Calculated properties

LiNbO3-type lithium tantalate, point defect Ti<sub>Li</sub>
functional: r2SCAN meta-GGA
remark: this charge state isn't settled
closest titanium–oxygen distance, charge state +1: 2.05 Å
Δr(Ti) from the lattice site, q = +1: 0.22 Å

HfZrO4 [P-1], interstitial Ti, an ordered alloy
functional: DD-RSH-CAM
closest titanium–oxygen distance, charge state +4: 1.80 Å
closest titanium–oxygen distance, charge state +3: 1.90 Å
closest titanium–oxygen distance, charge state +2: 1.92 Å
closest titanium–oxygen distance, charge state +1: 2.00 Å
closest titanium–oxygen distance, charge state 0: 2.01 Å